Task: estimate the r2SCAN meta-GGA result for AuAg2InSn4 (P-3m1).
Answer: density 8.514 g/cm³, mean distance to the nearest neighbour 2.836 Å, lattice constant a 4.484 Å, lattice constant c 11.23 Å and mean distance from the Ag site to its 8 nearest neighbours 2.893 Å

Task: estimate the DFT-LDA result for Mg3HgZnS5 (R3m).
Answer: hole mass (harmonic mean over directions) 0.454 m_e

Q: What does rVV10 give for C4H3N3 (Pc) (remark: doubtful)?
A: The electron effective mass is 3.19 m_e.

Task: estimate the DFT-LDA result for MnCo2Ga3 (P4/mmm).
Answer: magnetic moment 0.36 μB/atom

Q: What does PET-OMat-S (machine-learned potential) give for Li2CaY3S6 (C2/m)?
A: The volume is 21.0 Å³/atom.

Task: estimate the MACE-MPA-0 (machine-learned potential) result for HfTaRu2O8 (C2/m).
Answer: lowest optical phonon at the zone centre (negative if imaginary) 47.16 cm⁻¹

Task: estimate the PET-OMat-S (machine-learned potential) result for PtSn4 (Ccce) (strained +0.75% in shear between [010] and [001]).
Answer: energy relative to the unstrained cell 0.097 meV/atom and shear stress 0.159 GPa

Q: What does PET-OMAD-S (machine-learned potential) give for LaBi3Mo4N12 (C2) (remark: without LO-TO splitting)?
A: The highest zone-center phonon is 986 cm-1.

Task: estimate the PET-MAD-S 1.6 (machine-learned potential) result for La4Pd3Rh (P-1) (P1 ordered phase, 50% dissimilar pairs).
Answer: transverse speed of sound in a polycrystal 1.299 km/s and elastic Debye temperature 150.4 K

Q: What does HSE06 hybrid DFT give for WGe (P4/nmm) (remark: doubtful: it includes the strain energy of another functional's geometry)?
A: The formation energy is 0.08 eV/atom.

Q: What does PET-MAD-S 1.6 (machine-learned potential) give for CuGa2AsS2 (I-4m2)?
A: The bulk modulus is 71 GPa.

Q: What does SevenNet-l3i5 (machine-learned potential) give for Co2P (dicobalt phosphide) (Fm-3m)?
A: The formation energy is -0.53 eV/atom.
Experiment gives Co2P (Pnma) a formation enthalpy of -45 kcal/mol (298 K).